Calculated properties

Q: What does DFT (r2SCAN) give for Sc₇S [Cmcm]?
A: The C11 is 120 GPa, the C12 is 34.5 GPa, the C13 is 49.6 GPa, the C22 is 101 GPa, the C23 is 46.1 GPa and the C33 is 104 GPa.

Q: What does DFT (r2SCAN) give for Ta5Ru [C2/m]?
A: The C46 is 5.6 GPa.